r²SCAN run on orthorhombic WFeB in Pnma finished: smallest cell that fits MgO(001) within 2% = 97 Å², strain at the best simple match to MgO(001) = 5.5 %